Ba3Ga5 [P63/mmc, No. 194] by DFT (r2SCAN) → mean Bader charge (Ba) 1.08 e, mean Bader charge (Ga) -0.65 e
CdTeF6 [R-3, No. 148] by DFT (r2SCAN) → mean Bader charge (Cd) 1.56 e, mean Bader charge (Te) 2.80 e, mean Bader charge (F) -0.73 e
Cu2S [Pnma, No. 62] by DFT (r2SCAN) → mean Bader charge (Cu) 0.41 e, mean Bader charge (S) -0.82 e
Y6AlTe5 [C2/m] by r²SCAN+rVV10 → mean Bader charge (Y) 1.61 e, mean Bader charge (Al) -2.12 e, mean Bader charge (Te) -1.51 e
Y2Cr4Ga3N3 [C2/c] by DFT (r2SCAN) → mean Bader charge (Y) 1.76 e, mean Bader charge (Cr) 1.00 e, mean Bader charge (Ga) -0.79 e, mean Bader charge (N) -1.71 e
CsCuMgF6 [Imma, No. 74] by DFT (r2SCAN) → mean Bader charge (Cs) 0.95 e, mean Bader charge (Cu) 1.78 e, mean Bader charge (Mg) 1.80 e, mean Bader charge (F) -0.75 e
Ag2Ga [Cmc21, No. 36] by DFT (r2SCAN) → mean Bader charge (Ag) -0.12 e, mean Bader charge (Ga) 0.25 e
Y3In5 [Cmcm, No. 63] by DFT (r2SCAN) → mean Bader charge (Y) 1.52 e, mean Bader charge (In) -0.91 e